Simulation summary

hexagonal Zn3PdPt2Zr3 (space group P-62m), (10-10) facet, 18.6 Å film
functional: r2SCAN+SOC
work function: 4.05 eV

cubic SnPtMg (space group F-43m), neutral magnesium vacancy, 24-atom cell
functional: PBEsol
density of states within about 0.4 eV of the Fermi level: 0.460 states/eV per atom

hexagonal Al3CuMg3Ge2 (space group P-62m), (10-10) facet, 17.4 Å film
functional: HSE06
density of states within about 0.2 eV of the Fermi level: 0.202 states/eV per atom

ZrNi4P2 (space group P42/mnm), neutral Ni vacancy, 28-atom cell, from the pure elements
functional: LDA
remark: doubtful: it includes the strain energy of another functional's geometry
formation energy: 1.53 eV

Pt2Pd7 (space group P-31m), (11-20) surface, 7.1 Å film
functional: HISS
computed band gap: 0.00 eV

tetragonal Ga2Rh2Sr (space group P4/nmm)
functional: MACE-MPA-0 (machine-learned potential)
shear modulus (Hill average): 26.98 GPa
Young's modulus (Hill average): 72.91 GPa
elastic constant C11: 118.5 GPa
elastic constant C12: 52.20 GPa
elastic constant C13: 71.73 GPa
elastic constant C33: 107.8 GPa

CaIr2Al9 (space group P6/mmm)
functional: r2SCAN-L
remark: doubtful: it includes the strain energy of another functional's geometry
formation energy: -0.53 eV per atom

AgNbO3 (space group P21/c)
functional: PBEsol
formation energy: -1.90 eV per atom

Rb2WF4Cl2 (space group C2/m), (010) surface, 6.2 Å film
functional: PBEsol
ionization energy: 2.39 eV

copper germanate (CuGeO3), lithium dopant on a copper site in a sheet, 1 in 6
functional: r2SCAN
ionization energy: 6.98 eV

GaCl (space group C2/m), sheet, 1 layer
functional: r2SCAN+D3(BJ)
mean distance to the nearest neighbour: 2.404 Å
height between the outermost atoms: 3.422 Å
lattice constant a: 4.604 Å
lattice constant b: 8.438 Å

monoclinic tin sesquiselenide (Sn2Se3) (space group Cc), neutral hydrogen interstitial defect, 30-atom cell, Se-rich
functional: PBEsol
formation energy: 0.34 eV

tetragonal Cu2Ag5 (space group I4/mmm), neutral interstitial silver, 35-atom cell, Ag-rich
functional: PBEsol
formation energy: 2.49 eV

tetragonal Y2La9Ca (space group P4/mmm), neutral interstitial calcium, 24-atom cell
functional: PBEsol
density of states within about 0.4 eV of the Fermi level: 1.280 states/eV per atom

trigonal Pt2VSe6 (space group P-31m), indium dopant on a platinum site, 25% In
functional: LDA
density of states within about 0.4 eV of the Fermi level: 0.559 states/eV per atom
spin polarisation near the Fermi level: 45.56 %
net spin moment of the cell: 2.189 μB
largest spin moment on one atom: 1.513 μB

orthorhombic erbium chromite, (100) facet, 5.5 Å film
functional: SCAN+rVV10
magnetic moment: 1.20 μB per atom

monoclinic RuLaSi2 (space group P2_1/m)
functional: rev-vdW-DF2
density of states within about 0.4 eV of the Fermi level: 0.417 states/eV per atom

trigonal NiSiP2 (space group P3m1), (11-20) facet, 3.4 Å film
functional: PBEsol
density of states within about 0.2 eV of the Fermi level: 0.657 states/eV per atom

trigonal GaIn5Se4S2 (space group P3m1), chlorine dopant on a sulfur site (site 2 of 2), 1 in 6
functional: r2SCAN+D3(BJ)
substitution energy: 0.93 eV

Zr8N2O (space group C2/m), neutral Zr vacancy (3-fold site), 33-atom cell, from the pure elements
functional: r2SCAN+SOC
remark: doubtful: it includes the strain energy of another functional's geometry
formation energy: 4.34 eV

rhombohedral TiHfN2 (space group R-3m), neutral titanium-on-hafnium antisite, 28-atom cell
functional: r2SCAN+SOC
density of states within about 0.4 eV of the Fermi level: 0.409 states/eV per atom

rhombohedral In5P4As (space group R-3m)
functional: PBEsol
bulk modulus: 82 GPa

orthorhombic SnNiPt5Pd (space group Pmmm)
functional: PBEsol
formation energy: -0.20 eV per atom

monoclinic Zn2SrCs2Se4 (space group C2/m), (010) facet, 6.3 Å film
functional: MS0
electron affinity: 2.40 eV

tetragonal Os2PuSi2 (space group I4/mmm)
functional: HSE06
density of states within about 0.2 eV of the Fermi level: 0.421 states/eV per atom
spin polarisation near the Fermi level: 3.54 %
largest spin moment on one atom: 4.802 μB

MoPt2Ge3 (space group Pmc21)
functional: PBEsol
remark: without LO-TO splitting
highest zone-center phonon: 278 cm⁻¹

RuRh5Pd2 (space group I4/mmm), neutral Pd vacancy, 32-atom cell, from the pure elements
functional: PBEsol
formation energy: 1.84 eV

HfTi3P2 (space group I4mm), (100) surface, 5.4 Å film
functional: SevenNet-0 (machine-learned potential)
surface energy: 1.75 J/m²

trigonal MoNbN (space group P3m1), (11-20) facet, 4.6 Å film
functional: r2SCAN
mean distance to the nearest neighbour: 2.044 Å
distance between the film's outermost nuclei: 3.183 Å
shortest distance between two atoms: 1.998 Å

tetragonal VBi2SbO8 (space group I-4)
functional: r2SCAN
formation energy: -1.74 eV per atom

rhombohedral Mo3W2Ta3 (space group R-3m), neutral tantalum vacancy, 32-atom cell
functional: r2SCAN
mean outward shift of the defect site's first shell of neighbours: -0.053 Å
largest shift of a host atom: 0.058 Å

tetragonal Pt2YMg4 (space group P4_2/mnm), (001) facet, 8.9 Å film
functional: vdW-DF
remark: doubtful
density of states within about 0.2 eV of the Fermi level: 0.506 states/eV per atom